1. NiCo2S4 (space group Fd-3m, #227): r2SCAN energy of formation -0.56 eV per atom
2. ScAlB2N4 (space group Pm, #6): PET-MAD-S 1.6+D3(BJ) (machine-learned potential) energy of formation -1.18 eV per atom
3. PrCoMnSi2 (space group I-4m2, #119): PET-OMat-S (machine-learned potential) energy of formation -0.64 eV per atom
4. PdPtGe2 (space group Pmn2_1, #31): LDA energy of formation -0.53 eV per atom